DFT results

Within PBEsol, the (001) surface of La2NiAu2 (C2/m) (10.5 Å film) is found to have a density of states within about 0.2 eV of the Fermi level of 0.850 states/eV per atom.
the (10-10) BaGdO<sub>3</sub> surface (R-3c) (slab thickness = 5.3 Å) was studied in r2SCAN, where its ionization energy equals 4.77 eV.
Ba2Au6AgZn (C2/m) was studied in PBEsol, where its energy of formation equals -0.39 eV/atom.
Within SevenNet-0 (machine-learned potential), Fe substituting for Co (14-fold site) in Co5Al6 (C2/m) (1 in 15) is found to have a substitution energy of 0.26 eV.
Within PET-MAD-S 1.6 (machine-learned potential), In<sub>2</sub>Ga<sub>3</sub>P<sub>3</sub>S<sub>3</sub> (Pmm2) is found to have an energy of formation of -0.62 eV/atom.
ordered Cd<sub>0.25</sub>Hg<sub>0.25</sub>Zn<sub>0.5</sub>Se<sub>0.125</sub>S<sub>0.875</sub> (Pm) was studied in r2SCAN (remark: doubtful: it includes the strain energy of another functional's geometry), where its energy of mixing from CdHgZn2S4 and CdHgZn2Se4 in the R3m structure equals -0.179 meV/atom.
FePd<sub>3</sub>Cu (Cmcm) was studied in PBEsol, where its density of states within about 0.2 eV of the Fermi level equals 0.553 states/eV per atom, its spin polarisation near the Fermi level equals -43.46 % and its largest spin moment on one atom equals 3.237 μB.
Within HSE06, the (110) ZnAl surface (P4/mmm) (slab thickness = 6.0 Å) is found to have a work function of 4.48 eV.
The (100) surface of PtAuCuIn (I-4m2) (6.0 Å film) was studied in HSE06, where its work function equals 4.38 eV.
A neutral vacant niobium site (Va<sub>Nb</sub>) (next to 4 C and 2 N) in ZrNbCN (Pmm2) (calculated in a cell of 32 atoms) was studied in HSE06, where its density of states within about 0.4 eV of the Fermi level equals 0.245 states/eV per atom.
LiSrP (P4/nmm) was studied in r2SCAN+D3(BJ)-ATM, where its computed widest gap near the Fermi level equals 1.172 eV and its computed gap between filled and empty levels equals 1.172 eV.
Within rev-vdW-DF2, the (100) Rb<sub>2</sub>CuTaS<sub>4</sub> surface (Fddd) (slab thickness = 6.9 Å) is found to have a work function of 3.91 eV.
Within r2SCAN+D3(BJ), a two-dimensional structure of La<sub>2</sub>PbI<sub>2</sub> (P-3m1) (3-layer) is found to have a mean distance to the nearest neighbour of 3.272 Å, a height between the outermost atoms of 29.21 Å and a mean spacing of the layers of 10.84 Å.
In the lab, undoped Ba3V2O8 (rhombohedral, R-3m) shows an optical gap of 4.0 eV (fundamental absorption boundary, optical absorption). Within HSE06, an aluminum-for-vanadium substitution (Al<sub>V</sub>) in gurimite (Ba<sub>3</sub>V<sub>2</sub>O<sub>8</sub>) (1/4 substitution) is found to have a computed widest gap near the Fermi level of 2.817 eV, a computed gap between filled and empty levels of 1.852 eV, a net spin moment of the cell of 2 μB and a largest spin moment on one atom of 0.670 μB.
Within HSE06, the (10-10) surface of CoPt2 (P-62m) (6.3 Å film) is found to have a computed band gap of 0.00 eV.
The (100) surface of Na5InS4 (P21/m) (13.4 Å film) was studied in r2SCAN+D3(BJ), where its surface energy equals 0.56 J/m2.